AuLaGe$_3$ (#63) / r2SCAN meta-GGA / electronic density of states at the Fermi level N(E$_F$): 0.37 per eV per atom
BiIn$_5$ (#12) / r2SCAN meta-GGA / electronic density of states at the Fermi level N(E$_F$): 0.49 per eV per atom